{"compound": "alpha-LiFeO2-type LiInO2", "method": "r²SCAN", "density [g/cm³]": 5.86, "energy above competing phases [meV/atom]": -44, "cohesive energy [eV/atom]": 4.36}
{"compound": "VO", "space_group": "R3m, rhombohedral", "method": "r²SCAN+U+rVV10", "density [g/cm³]": 5.55, "energy above competing phases [meV/atom]": 48, "experimental value": "VO (Fm-3m): density = 5.758 g/cm³"}
{"compound": "CaY3H5", "space_group": "P4/nmm", "system": "no spin", "method": "GGA-PBE", "density [g/cm³]": 3.50, "cohesive energy [eV/atom]": 3.44, "states at Fermi level [per eV per atom]": 0.43}
{"compound": "Mg2In2Se5", "space_group": "Imm2", "method": "r²SCAN+rVV10", "density [g/cm³]": 4.42, "energy above competing phases [meV/atom]": 45, "cohesive energy [eV/atom]": 3.48}
{"compound": "MnCrIr2O5F3", "space_group": "Pca2_1, orthorhombic", "method": "r²SCAN+U", "density [g/cm³]": 7.90, "energy above competing phases [meV/atom]": 66, "states at Fermi level [per eV per atom]": 0.27}
{"compound": "YOCl", "space_group": "P2_13, cubic", "method": "r²SCAN+rVV10", "density [g/cm³]": 4.33, "energy above competing phases [meV/atom]": 100, "cohesive energy [eV/atom]": 6.24}
{"compound": "Th3SnN", "space_group": "Pm-3m, cubic", "method": "r²SCAN", "density [g/cm³]": 11.06, "energy above competing phases [meV/atom]": 95, "cohesive energy [eV/atom]": 6.07, "states at Fermi level [per eV per atom]": 0.99}
{"compound": "RbNaAu2O4", "space_group": "Cmmm, orthorhombic", "method": "r²SCAN+rVV10", "density [g/cm³]": 6.86, "cohesive energy [eV/atom]": 3.48}
{"compound": "tetragonal GeAs", "method": "r²SCAN+D4", "density [g/cm³]": 6.10, "energy above competing phases [meV/atom]": 127, "states at Fermi level [per eV per atom]": 0.23, "experimental value": "density = 6.1 g/cm³ (tetragonal high-pressure phase (distorted NaCl), quenched, X-ray density)"}
{"compound": "wolframite-type ScNbO4", "space_group": "P2/c", "method": "GGA-PBE", "density [g/cm³]": 4.70, "energy above competing phases [meV/atom]": -38, "cohesive energy [eV/atom]": 7.01}
{"compound": "Li5AuI6", "space_group": "P3m1, trigonal", "method": "r²SCAN+rVV10", "density [g/cm³]": 4.36, "energy above competing phases [meV/atom]": 56, "cohesive energy [eV/atom]": 2.81}
{"compound": "CoNi2Al4", "space_group": "P4/mmm, tetragonal", "method": "r²SCAN", "density [g/cm³]": 5.16, "cohesive energy [eV/atom]": 4.62, "states at Fermi level [per eV per atom]": 0.309}
{"compound": "NaYSe2", "space_group": "P2/m, monoclinic", "method": "r²SCAN", "density [g/cm³]": 4.43, "energy above competing phases [meV/atom]": 31, "cohesive energy [eV/atom]": 4.53}
{"compound": "Ba2Bi2MnO6", "space_group": "Imm2, orthorhombic", "method": "r²SCAN", "density [g/cm³]": 7.34, "energy above competing phases [meV/atom]": 141, "cohesive energy [eV/atom]": 4.64, "states at Fermi level [per eV per atom]": 0.11}
{"compound": "SrNiTeO6", "space_group": "R3, rhombohedral", "method": "r²SCAN+U", "density [g/cm³]": 4.92, "energy above competing phases [meV/atom]": 45}
{"compound": "Se2S3Cl2", "space_group": "C2, monoclinic", "method": "r²SCAN+D4", "density [g/cm³]": 2.81, "energy above competing phases [meV/atom]": 97}